DFT results

RPBE gives diffusion of the interstitial N along the coincidence interface of C54 TiSi2(001) with Ta-terminated WC-type TaN(0001) (matched at 7:19 surface cells, rotated by 4.2°, TaN strained by -1.2% and -1.8%, with a the shortest axis and c the longest) (remark: the same calculation in r2SCAN missed its lab check; an idealized interface; not relaxed in its magnetic state) a segregation energy from the same defect in bulk TiSi2 (negative if bound) of -2.18 eV.
r²SCAN predicts that diffusion of the pair of substitutional B and a vacancy on Si sites along the (113) twin boundary in C54 TiSi2 (with a the shortest axis and c the longest) (remark: not checked against measurements) has a segregation energy from the same defect in bulk TiSi2 (negative if bound) of -2.93 eV.